First-principles data

- the second intermediate in the aqueous cleavage of the Si-O bond of SiF3-OSiH3 (a cluster model of SiO2) by acid hydrolysis with H3O⁺, 1 further explicit water, etchant at 1 mol/L, associative path; at this point: adduct: ωB97M-V/SMD//B3LYP-D4 (remark: a structure keeps a stray imaginary mode) Wiberg bond index of the Si–O bond to the leaving group 0.35, central Si atomic charge (IAO) 2.07 e, leaving O atom charge (IAO) -0.82 e
- the first transition state in the aqueous cleavage of the Si-O bond of Si(CH2CH2CF3)(OH)2-OSiH3 (a cluster model of a low-k film or a silane's monolayer) by HF with H3O⁺, 3 further explicit waters, etchant at 1 mol/L, its parts already together, associative path; at this point: Si-F forms and 3 H transfers: ωB97M-V/SMD//B3LYP-D4 Wiberg bond index of the Si–O bond to the leaving group 0.74, central Si atomic charge (IAO) 1.81 e, leaving O atom charge (IAO) -1.00 e, Si-F Wiberg bond order (forming bond) 0.21
- first transition state in the aqueous cleavage of the Si-O bond of Si(C2H5)(CH3)2-OSiH3 (a cluster model of a silylated oxide or low-k film) by OH⁻, 3 further explicit waters, etchant at 1 mol/L, associative path; at this point: Si-O forms: ωB97M-V/SMD//B3LYP-D4 Wiberg bond index of the Si–O bond to the leaving group 0.58, central Si atomic charge (IAO) 1.52 e, leaving O atom charge (IAO) -1.03 e, Si-O Wiberg bond order (forming bond) 0.19
- the first transition state in the aqueous cleavage of the Si-O bond of Si(NH2)(OH)2-OSiH3 (a cluster model of silicon oxynitride) by H2F3⁻, 3 further explicit waters, etchant at 1 mol/L, associative path; at this point: Si-F forms: ωB97M-V/SMD//B3LYP-D4 Wiberg bond index of the Si–O bond to the leaving group 0.74, central Si atomic charge (IAO) 1.91 e, leaving O atom charge (IAO) -1.02 e, Si-F Wiberg bond order (forming bond) 0.14
- first transition state in the aqueous cleavage of the Si-O bond of Si(CF3)(OH)2-OSiH3 (a cluster model of a low-k film or a silane's monolayer) by HF2⁻, 3 further explicit waters, etchant at 1 mol/L, associative path; at this point: Si-F forms: ωB97M-V/SMD//B3LYP-D4 Wiberg bond index of the Si–O bond to the leaving group 0.69, central Si atomic charge (IAO) 1.76 e, leaving O atom charge (IAO) -1.02 e, Si-F Wiberg bond order (forming bond) 0.20
- third intermediate in the aqueous cleavage of the Si-O bond of SiF3-OAl(OH)2(H2O) (a cluster model of a silicate of Al) by OH⁻, 3 further explicit waters, etchant at 1 mol/L, associative path; at this point: adduct: ωB97M-V/SMD//B3LYP-D4 Wiberg bond index of the Si–O bond to the leaving group 0.58, central Si atomic charge (IAO) 2.02 e, leaving O atom charge (IAO) -0.88 e
- third intermediate in the aqueous cleavage of the Si-O bond of SiF3-OGa(OH)2(H2O) (a cluster model of a silicate of Ga) by acid hydrolysis with H3O⁺, 3 further explicit waters, etchant at 1 mol/L, associative path; at this point: adduct: ωB97M-V/SMD//B3LYP-D4 Wiberg bond index of the Si–O bond to the leaving group 0.51, central Si atomic charge (IAO) 2.03 e, leaving O atom charge (IAO) -0.83 e
- second transition state in the aqueous cleavage of the Si-O bond of Si(CH3)(OH)2-OSiH3 (a low-k organosilicate cluster model) by H3PO4, 1 further explicit water, etchant at 1 mol/L, associative path; at this point: Si-O breaks: ωB97M-V/SMD//B3LYP-D4 Wiberg bond index of the Si–O bond to the leaving group 0.20, central Si atomic charge (IAO) 1.80 e, leaving O atom charge (IAO) -0.87 e
- first intermediate in the aqueous cleavage of the Si-O bond of Si(OH)3-OB(OH)2 (a cluster model of borosilicate glass) by HF with HCl, 3 further explicit waters, etchant at 1 mol/L, its parts already together, associative path; at this point: adduct: ωB97M-V/SMD//B3LYP-D4 Wiberg bond index of the Si–O bond to the leaving group 0.55, central Si atomic charge (IAO) 1.94 e, leaving O atom charge (IAO) -0.89 e, Wiberg bond index (WBI) for the new Si-F bond 0.50
- second transition state (TS2) on the pathway in which HF2⁻ attacks Si(OSiH3)(OH)2-OSiH3 (a cluster representing SiO2) in water and breaks its Si–O bond, 4 further explicit waters, etchant at 1 mol/L, associative path; at this point: H transfer: ωB97M-V/SMD//B3LYP-D4 Wiberg bond index of the Si–O bond to the leaving group 0.42, central Si atomic charge (IAO) 1.91 e, leaving O atom charge (IAO) -0.92 e
- first intermediate in the aqueous cleavage of the Si-O bond of SiF3-OAl(OH)2(H2O) (a cluster model of a silicate of Al) by F⁻, 3 further explicit waters, etchant at 1 mol/L, associative path; at this point: adduct: ωB97M-V/SMD//B3LYP-D4 Wiberg bond index of the Si–O bond to the leaving group 0.78, central Si atomic charge (IAO) 2.03 e, leaving O atom charge (IAO) -1.08 e
- the fourth intermediate in the aqueous cleavage of the Si-O bond of SiF3-OGa(OH)2(H2O) (a cluster model of a silicate of Ga) by HF, 3 further explicit waters, etchant at 1 mol/L, associative path; at this point: adduct: ωB97M-V/SMD//B3LYP-D4 Wiberg bond index of the Si–O bond to the leaving group 0.43, central Si atomic charge (IAO) 1.97 e, leaving O atom charge (IAO) -0.82 e
- second transition state (TS2) on the pathway in which H2F3⁻ attacks Si(OSiH3)(OH)F-OSiH3 (a cluster representing SiO2) in water and breaks its Si–O bond, 3 further explicit waters, etchant at 1 mol/L, associative path; at this point: H transfer: ωB97M-V/SMD//B3LYP-D4 Wiberg bond index of the Si–O bond to the leaving group 0.43, central Si atomic charge (IAO) 1.96 e, leaving O atom charge (IAO) -0.90 e
- intermediate in the aqueous cleavage of the Si-O bond of Si(OH)3-OTi(OH)3 (a cluster model of a silicate of Ti) by HF with H3O⁺, 3 further explicit waters, etchant at 1 mol/L, its parts already together, associative path; at this point: adduct: ωB97M-V/SMD//B3LYP-D4 Wiberg bond index of the Si–O bond to the leaving group 0.51, central Si atomic charge (IAO) 1.92 e, leaving O atom charge (IAO) -0.70 e, Wiberg bond index (WBI) for the new Si-F bond 0.49
- second transition state in the aqueous cleavage of the Si-O bond of SiF-O at a corner of the prism Si6O9, on the edge between its two triangles, whose other corners bear H (a cluster model of SiO2) by HF with H3O⁺, 3 further explicit waters, etchant at 1 mol/L, its parts already together, associative path; at this point: Si-O breaks and H transfer: ωB97M-V/SMD//B3LYP-D4 Wiberg bond index of the Si–O bond to the leaving group 0.27, central Si atomic charge (IAO) 2.01 e, leaving O atom charge (IAO) -0.87 e
- first intermediate in the aqueous cleavage of the Si-O bond of Si(CF3)(OH)2-OSiH3 (a cluster model of a low-k film or a silane's monolayer) by HF, 3 further explicit waters, etchant at 1 mol/L, associative path; at this point: adduct: ωB97M-V/SMD//B3LYP-D4 Wiberg bond index of the Si–O bond to the leaving group 0.68, central Si atomic charge (IAO) 1.78 e, leaving O atom charge (IAO) -1.02 e, Wiberg bond index (WBI) for the new Si-F bond 0.46
- first transition state in the aqueous cleavage of the Si-O bond of Si(OSiH3)(OH)F-OSiH3 (a cluster model of SiO2) by HF with HCl, 3 further explicit waters, etchant at 1 mol/L, its parts already together, associative path; at this point: Si-F forms and H transfer: ωB97M-V/SMD//B3LYP-D4 Wiberg bond index of the Si–O bond to the leaving group 0.75, central Si atomic charge (IAO) 1.99 e, leaving O atom charge (IAO) -1.01 e, Si-F Wiberg bond order (forming bond) 0.15
- second transition state in the aqueous cleavage of the Si-O bond of Si-OH at a corner of the cube Si8O12, whose other corners bear H (a cluster model of SiO2) by F⁻, 3 further explicit waters, etchant at 1 mol/L, associative path; at this point: Si-O breaks: ωB97M-V/SMD//B3LYP-D4 Wiberg bond index of the Si–O bond to the leaving group 0.12, central Si atomic charge (IAO) 1.99 e, leaving O atom charge (IAO) -0.92 e
- second transition state in the aqueous cleavage of the Si-O bond of Si(OH)3-OAs(OH)2 (a cluster model of arsenic-doped oxide) by H2F3⁻, 3 further explicit waters, etchant at 1 mol/L, associative path; at this point: H transfer: ωB97M-V/SMD//B3LYP-D4 Wiberg bond index of the Si–O bond to the leaving group 0.47, central Si atomic charge (IAO) 1.91 e, leaving O atom charge (IAO) -0.85 e
- the third transition state in the aqueous cleavage of the Si-O bond of SiF3-OAl(OH)3⁻ (a cluster model of a silicate of Al) by F⁻, 3 further explicit waters, etchant at 1 mol/L, associative path; at this point: 2 H transfers: ωB97M-V/SMD//B3LYP-D4 (remark: continuum solvation is poor at so high a charge) Wiberg bond index of the Si–O bond to the leaving group 0.54, central Si atomic charge (IAO) 1.97 e, leaving O atom charge (IAO) -0.96 e
- intermediate in the aqueous cleavage of the Si-O bond of Si(OH)2F-OH by H2PO4⁻, 3 further explicit waters, etchant at 1 mol/L, associative path; at this point: adduct: ωB97M-V/SMD//B3LYP-D4 Wiberg bond index of the Si–O bond to the leaving group 0.66, central Si atomic charge (IAO) 1.91 e, leaving O atom charge (IAO) -0.88 e
- second transition state (TS2) on the pathway in which OH⁻ attacks Si(OSiH3)F2-OSiH3 (a cluster representing SiO2) in water and breaks its Si–O bond, 6 further explicit waters, etchant at 1 mol/L, associative path; at this point: Si-O forms: ωB97M-V/SMD//B3LYP-D4 Wiberg bond index of the Si–O bond to the leaving group 0.58, central Si atomic charge (IAO) 1.91 e, leaving O atom charge (IAO) -1.00 e, Si-O Wiberg bond order (forming bond) 0.12
- third transition state in the aqueous cleavage of the Si-O bond of Si(OSiH3)2(OH)-OH (a cluster model of SiO2) by F⁻ with NH4⁺, 3 further explicit waters, etchant at 1 mol/L, its parts already together, associative path; at this point: Si-O breaks and H transfer: ωB97M-V/SMD//B3LYP-D4 Wiberg bond index of the Si–O bond to the leaving group 0.24, central Si atomic charge (IAO) 1.93 e, leaving O atom charge (IAO) -0.73 e
- second transition state in the aqueous cleavage of the Si-O bond of Si(OH)2-O in the ring Si(OH)2O(SiH2O)3 (a cluster model of SiO2) by HF with H3PO4, 3 further explicit waters, etchant at 1 mol/L, its parts already together, associative path; at this point: Si-O breaks and H transfer: ωB97M-V/SMD//B3LYP-D4 Wiberg bond index of the Si–O bond to the leaving group 0.40, central Si atomic charge (IAO) 1.92 e, leaving O atom charge (IAO) -0.92 e